Calculated properties

GGA-PBEsol predicts that MgTiN2 (R-3m) has a bulk modulus B0 of 213 GPa.